Compound & Symmetry & Case & Method & Result \\
\hline
MnSc2Se2S2 & Cm & at 600 K & r2SCAN & phonon frequency below which 50% of the heat is carried 55 1/cm; phonon frequency below which 90% of the heat is carried 175 1/cm \\
β-magnesium chloride & P$\bar{3}$m1, trigonal & valence-band holes & r²SCAN + SOC & peak τ-scaled power factor σS²/τ at room temperature 9.4 ×10¹⁰ W/(m K² s); peak τ-scaled power factor σS²/τ at 600 K 22 ×10¹⁰ W/(m K² s); peak τ-scaled power factor σS²/τ at 900 K 39 ×10¹⁰ W/(m K² s) \\